Formula; Case; Method; Remark; net charge on O from ground-state IAO population analysis [e]
a-Al2O3 on a-SiO2; "O atom (bonded to 1 O at 1.30 Å and 1 Si at 1.82 Å with an angle of 98°; bonded to the added O; 0.8 Å into the amorphous SiO2 from the interface) at interstitial O (charge +1; spin moment 1 μB; 0.1 Å into the amorphous Al2O3 from the interface) in a stack"; HSE06; "one small model of the interface; a lower structure may be missing"; -0.16
HfO2/SiO2 on (001) Si0.5Ge0.5 coherently strained to silicon; "O atom (bonded to 2 Si at 1.65 to 1.66 Å with an angle of 139°; 2.3 Å from the defect's centre; 0.1 Å into the Si0.5Ge0.5 from the Si0.5Ge0.5/SiO2 interface at the channel's upper face) at a Si dangling bond (backed by one Ge, one O and one Si) with added Cl (charge 0; 0.2 Å into the Si0.5Ge0.5 from the Si0.5Ge0.5/SiO2 interface at the channel's upper face) in a stack"; HSE06; "one small model of the interface; the alloy is an ordered stand-in"; -0.88
ZrO2 on SiO2/Si(001); "O atom (bonded to 2 Si at 1.65 to 1.66 Å with an angle of 144°; 6.9 Å from the defect's centre; 0.1 Å into the Si from the Si/SiO2 interface at the channel's upper face) at interstitial H (charge -1; 2.7 Å into the amorphous SiO2 from the SiO2/ZrO2 interface nearest the channel's upper face) in a stack"; HSE06; one small model of the interface; -0.89
a-Al2O3 on a-InGaZnO4; "O atom (bonded to 1 N at 1.22 Å and 1 In at 2.39 Å with an angle of 117°; bonded to the added N; 4.1 Å into the amorphous InGaZnO4 from the interface) at an O vacancy with added N (charge +5; 3.5 Å into the amorphous InGaZnO4 from the interface) in a stack"; HSE06; "one small model of the interface; includes a wider rearrangement of the stack; an unsure alignment; atoms move off their sites; the defect has rebonded away from its first site"; -0.28
HfO2/SiO2 on Si(110); "O atom (bonded to 1 Si at 1.67 Å and 2 Hf at 2.13 to 2.29 Å; 2.3 Å from the defect's centre; 0.2 Å into the amorphous SiO2 from the SiO2/HfO2 interface nearest the channel's upper face) at an O vacancy (charge +2; 0.9 Å into the amorphous HfO2 from the SiO2/HfO2 interface nearest the channel's upper face) in a stack"; HSE06; "one small model of the interface; includes a wider rearrangement of the stack"; -0.88
Al2O3 on (110) In0.5Ga0.5As; "O atom (bonded to 3 Al at 1.76 to 1.86 Å; 3.3 Å from the defect's centre; 1.7 Å into the amorphous Al2O3 from the interface) at a Ga dangling bond (backed by three As) with added F (charge 0; 0.6 Å into the In0.5Ga0.5As from the interface) in a stack"; HSE06; "one small model of the interface; the alloy is an ordered stand-in"; -0.89
a-ZrO2 on a-Al2O3; "O atom (bonded to 3 Zr at 1.99 to 2.24 Å; 2.4 Å from the defect's centre; 0.7 Å into the amorphous ZrO2 from the interface) at an O vacancy (charge -1; spin moment 1 μB; 1.9 Å into the amorphous ZrO2 from the interface) in a stack"; HSE06; one small model of the interface; -0.75
amorphous Al2O3 on the (-201) surface of β-Ga2O3; "O atom (bonded to 3 Al at 1.78 to 1.93 Å; 2.3 Å from the defect's centre; 4.3 Å into the amorphous Al2O3 from the interface) at an O vacancy (charge 0; 2.6 Å into the amorphous Al2O3 from the interface) in a stack"; HSE06; "one small model of the interface; the glass has partly ordered"; -0.91
SiO2 on 4H-SiC(1-100); "O atom (bonded to 3 Si at 1.75 to 1.80 Å; 4.4 Å from the defect's centre; 2.8 Å into the amorphous SiO2 from the interface) at an O vacancy (charge +2; 5.4 Å into the amorphous SiO2 from the interface) in a stack"; HSE06; one small model of the interface; -0.83
monoclinic-phase (001) HfO2 on top of a-SiO2; "O atom (bonded to 3 Hf at 2.02 to 2.09 Å; 2.5 Å from the defect's centre; 3.3 Å into the monoclinic HfO2 from the interface) at an O vacancy (charge -2; 2.5 Å into the monoclinic HfO2 from the interface) in a stack"; HSE06; one small model of the interface; -0.70
Al2O3 on Si(001); "O atom (bonded to 3 Al at 1.77 to 1.94 Å; 5.1 Å from the defect's centre; 2.7 Å into the amorphous Al2O3 from the interface) at an O vacancy (charge 0; 4.3 Å into the amorphous Al2O3 from the interface) in a stack"; HSE06; one small model of the interface; -0.90
nitrided SiO2 on Si(001); "O atom (bonded to 2 Si at 1.59 to 1.60 Å with an angle of 168°; 4.0 Å from the defect's centre; 2.9 Å into the amorphous SiO2 from the interface) at a Si dangling bond (backed by three Si, a model of the Pb1 centre) with added F (charge 0; at the interface) in a stack"; HSE06; one small model of the interface; -0.92
amorphous-Al2O3/bixbyite-In2O3(001) stack; "O atom (bonded to 2 Al at 1.70 to 1.72 Å with an angle of 132°; 2.9 Å from the defect's centre; 4.7 Å into the amorphous Al2O3 from the interface) at an O vacancy (charge +2; 1.9 Å into the amorphous Al2O3 from the interface) in a stack"; HSE06; "one small model of the interface; includes a wider rearrangement of the stack"; -0.95
amorphous SiO2 on the (001) surface of β-Ga2O3; "O atom (bonded to 2 Si at 1.60 to 1.64 Å with an angle of 118°; 1.5 Å into the amorphous SiO2 from the interface) in a stack"; HSE06; one small model of the interface; -0.90
HfO2/SiO2 on (001) Si0.75Ge0.25 coherently strained to silicon; "O atom (bonded to 2 Si at 1.61 to 1.65 Å with an angle of 143°; 4.2 Å from the defect's centre; 0.6 Å into the amorphous SiO2 from the Si0.75Ge0.25/SiO2 interface at the channel's upper face) at a Si vacancy with added H (charge -1; 2.6 Å into the Si0.75Ge0.25 from the Si0.75Ge0.25/SiO2 interface at the channel's upper face) in a stack"; HSE06; "one small model of the interface; the alloy is an ordered stand-in"; -0.91
a-HfO2 on a-InGaZn4O7; "O atom (bonded to 1 Zn at 1.99 Å and 3 In at 2.13 to 2.40 Å; 4.7 Å from the defect's centre; 4.4 Å into the amorphous InGaZn4O7 from the interface) at an O vacancy with added NH (charge 0; 1.2 Å into the amorphous InGaZn4O7 from the interface) in a stack"; HSE06; one small model of the interface; -0.98
GeO2-on-germanium system with (001) substrate orientation; "O atom (bonded to 1 H at 1.01 Å and 2 Ge at 1.89 to 1.98 Å; bonded to the added H; 0.6 Å into the amorphous GeO2 from the interface) at interstitial H (charge +1; 1.0 Å into the amorphous GeO2 from the interface) in a stack"; HSE06; one small model of the interface; -0.74